Computed values

r2SCAN+rVV10 run on bulk anatase (I41/amd) TiO2 (remark: not checked against measurements) finished: volume per cation = 33.95 Å³
HISS run on near-interfacial V_O defect with one Cl atom added, a-HfO2 on a-InGa3Zn2O8, 0.2 Å into the amorphous HfO2 from interface 1 (remark: one site in one model; includes a wider rearrangement of the stack; a lower structure may be missing; not checked against measurements) finished: energy change on passivation, atoms exchanged with Cl2 molecules, Fermi level at midgap of amorphous InGa3Zn2O8 (negative if exothermic) = 0.48 eV, E_reaction (passivation by HCl, −1/2 H2) at EF = E_midgap of a-InGa3Zn2O8, negative for exothermic = 1.50 eV
PBEsol ΔSCF on r2SCAN+rVV10 geometries run on am-Al2O3 with a surface OH concentration of 7.2 per nm², O atom (bonded to C, and to Al of the surface) of intact adsorbed EtCOOH, coverage 0.90 per nm² (remark: one small patch, and a learned potential made the glass; the surface is metastable, as it has a lower form) finished: O 1s XPS peak position on a binding-energy scale zeroed at the adsorbate-free surface's vacuum level and calibrated with one measured line = 538.10 eV, O 1s chemical shift referenced to the substrate's own O 1s line = 2.06 eV
HSE06 run on beta-Si3N4 (P63/m), Sb on the N site, in its lowest form at each charge (remark: its two charges lie on unlike sites or axes; not checked against measurements) finished: (2+/0) defect level above the top of the valence band = 1.91 eV, pressure coefficient of the (+2/0) transition level relative to the valence band maximum = -15 meV/GPa, rate of change with pressure of EC − ET for the (+2/0) level = 29 meV/GPa